Simulation summary

1. tetragonal Al<sub>2</sub>Cu<sub>2</sub>Ca (space group I4/mmm), wavelength: 555, thickness: 10: PBEsol lowest of the three principal plasma energies 5.76 eV, second-highest principal plasma energy divided by the highest 1, optical reflectivity at a wavelength of 555 nm 70 %, −ε<sub>1</sub>/ε<sub>2</sub> at 555 nm 1.03, color coordinate L* 86, CIE a* -1
2. hexagonal NbBiSe<sub>2</sub> (space group P-6m2): r2SCAN+rVV10 lowest of the three principal plasma energies 3.11 eV, α<sub>sol</sub> (flat surface) 44 %, −ε<sub>1</sub>/ε<sub>2</sub> at 633 nm 0.00, optical reflectivity at a wavelength of 633 nm 38 %
3. trigonal MoTaS<sub>4</sub> (space group P3m1), wavelength: 633, thickness: 10: r2SCAN lowest of the three principal plasma energies 0.29 eV, width of the transparency window above the lowest plasmon 0.00 eV, optical reflectivity at a wavelength of 633 nm 29 %, −ε<sub>1</sub>/ε<sub>2</sub> at 633 nm 0.00, color coordinate L* 62, CIE a* 2
4. cubic Zn<sub>5</sub>Li<sub>7</sub>Ge<sub>3</sub> (space group P-43m): r2SCAN lowest of the three principal plasma energies 4.89 eV, α<sub>sol</sub> (flat surface) 44 %, −ε<sub>1</sub>/ε<sub>2</sub> at 633 nm 0.66, optical reflectivity at a wavelength of 633 nm 50 %, visible light transmittance of a film 10 nm thick 65 %, polarised reflectance contrast ΔR at 633 nm 0 points
5. rhombohedral WLiO<sub>3</sub> (space group R3c), wavelength: 633, thickness: 200: PBEsol lowest of the three principal plasma energies 4.58 eV, width of the transparency window above the lowest plasmon 1.50 eV, optical reflectivity at a wavelength of 633 nm 52 %, −ε<sub>1</sub>/ε<sub>2</sub> at 633 nm 1.57, color coordinate L* 55, CIE a* 28
6. cubic IrKO<sub>3</sub> (space group Pm-3m): r2SCAN lowest of the three principal plasma energies 4.63 eV, α<sub>sol</sub> (flat surface) 49 %, daylight transmission through a film of thickness 20 nm 23 %
7. monoclinic TaTiNaS<sub>4</sub> (space group P2/m), wavelength: 633, thickness: 10: PBEsol lowest of the three principal plasma energies 0.99 eV, optical reflectivity at a wavelength of 633 nm 41 %, −ε<sub>1</sub>/ε<sub>2</sub> at 633 nm 0.00, color coordinate L* 61, CIE a* 10, b* color value (+ yellow, − blue) 21
8. TiWO4 (space group C2/m), wavelength: 633, thickness: 200: PBEsol lowest of the three principal plasma energies 1.73 eV, optical reflectivity at a wavelength of 633 nm 12 %, −ε<sub>1</sub>/ε<sub>2</sub> at 633 nm 0.00, color coordinate L* 45, CIE a* 1, b* color value (+ yellow, − blue) -11
9. cubic InTe (space group Fm-3m): r2SCAN+rVV10 lowest of the three principal plasma energies 6.80 eV, α<sub>sol</sub> (flat surface) 38 %, −ε<sub>1</sub>/ε<sub>2</sub> at 633 nm 0.00, optical reflectivity at a wavelength of 633 nm 29 %, visible light transmittance of a film 10 nm thick 29 %, polarised reflectance contrast ΔR at 633 nm 0 points
10. monoclinic Mo<sub>2</sub>NaS<sub>4</sub> (space group C2/m), wavelength: 633, thickness: 10: PBEsol lowest of the three principal plasma energies 0.39 eV, second-highest principal plasma energy divided by the highest 0.37, optical reflectivity at a wavelength of 633 nm 33 %, −ε<sub>1</sub>/ε<sub>2</sub> at 633 nm 0.00, color coordinate L* 65, CIE a* -1
11. tetragonal BiSrI (space group P4/nmm): r2SCAN lowest of the three principal plasma energies 0.37 eV, α<sub>sol</sub> (flat surface) 42 %, −ε<sub>1</sub>/ε<sub>2</sub> at 633 nm 0.49, optical reflectivity at a wavelength of 633 nm 68 %, visible light transmittance of a film 10 nm thick 86 %
12. monoclinic MoOBr<sub>2</sub> (space group C2/m): r2SCAN lowest of the three principal plasma energies 0.57 eV, α<sub>sol</sub> (flat surface) 62 %, −ε<sub>1</sub>/ε<sub>2</sub> at 633 nm 0.00, optical reflectivity at a wavelength of 633 nm 37 %, visible light transmittance of a film 10 nm thick 82 %
13. Li6HgBi (space group R-3m), wavelength: 555, thickness: 10: PBEsol lowest of the three principal plasma energies 4.76 eV, second-highest principal plasma energy divided by the highest 0.98, optical reflectivity at a wavelength of 555 nm 40 %, −ε<sub>1</sub>/ε<sub>2</sub> at 555 nm 0.00, color coordinate L* 68, CIE a* -14
14. monoclinic HfSc<sub>2</sub>Se<sub>4</sub> (space group P2/c), wavelength: 633, thickness: 200: r2SCAN+rVV10 lowest of the three principal plasma energies 2.79 eV, second-highest principal plasma energy divided by the highest 0.74, width of the transparency window above the lowest plasmon 0.00 eV, optical reflectivity at a wavelength of 633 nm 15 %, −ε<sub>1</sub>/ε<sub>2</sub> at 633 nm 0.00, color coordinate L* 54
15. orthorhombic BiAcBr (space group Cmcm), wavelength: 633, thickness: 10: r2SCAN lowest of the three principal plasma energies 0.21 eV, optical reflectivity at a wavelength of 633 nm 38 %, −ε<sub>1</sub>/ε<sub>2</sub> at 633 nm 0.00, color coordinate L* 65, CIE a* 4, b* color value (+ yellow, − blue) 6
16. hexagonal NiCaAs (space group P6<sub>3</sub>/mmc), wavelength: 633, thickness: 10: PBEsol lowest of the three principal plasma energies 1.91 eV, second-highest principal plasma energy divided by the highest 1, width of the transparency window above the lowest plasmon 0.00 eV, optical reflectivity at a wavelength of 633 nm 43 %, −ε<sub>1</sub>/ε<sub>2</sub> at 633 nm 0.00, color coordinate L* 73